Simulation summary

When orthorhombic TiSiB (Pmmm) is calculated with r2SCAN, the net moment is 0.00 μB per atom.